First-principles data

- AgCd2GaO4 (space group No. 10): PBEsol density 7.871 g/cm³, mean distance to the nearest neighbour 2.144 Å, lattice constant a 5.635 Å, lattice constant b 3.085 Å, lattice constant c 5.693 Å, β of the conventional cell 96.14 °
- InB5P6 (space group Amm2): PBE+D3(BJ) density 2.916 g/cm³, mean distance to the nearest neighbour 1.898 Å, lattice constant a 6.837 Å, lattice constant b 3.297 Å, lattice constant c 17.92 Å, mean distance from the In site to its 3 nearest neighbours 2.281 Å